First-principles data

Formula, System, Theory, Remark, "Saturation coverage, until sites run out or further molecules gain over 0.7 eV less than the first [molecules per nm²]"
amorphous SiO2 with 4.1 OH per nm², "inhibitor layer of 3-hexyne (bound by hexyne + H* → C6H11*), 1.45 nm² cell", rev-vdW-DF2//r2SCAN+rVV10, r2SCAN+rVV10 missed its lab check on layers' densities and losses; one patch of a glass that a learned potential made; the slab has a lower form; this layer may not form, 3.4